- NaMoW2Se3 in P2_1/m: r2SCAN mean distance from the Na site to its 12 nearest neighbours 3.417 Å